{"formula": "hydroxylated m-HfO₂(1̄11) with 2.3 terminal and 2.3 bridging OH per nm²", "case": "reaction O-H* + TaF5 → O-TaF4* + HF (first ligand exchange), 1.31 nm² cell", "xc": "RPBE//r2SCAN+rVV10", "remark": "not checked against measurements", "reactant E_ad (negative for exothermic adsorption) [eV]": -1.48, "reaction energy after byproduct desorption, relative to the separated reactants [eV]": -0.17, "energy of reaction ΔE_r at the most favourable site studied (reactants and products both separated) [eV]": -0.70, "energy change on going from infinitely separated reactants to surface-bound products, before any desorb [eV]": -0.39, "energy of desorption of the volatile reaction product [eV]": 0.23}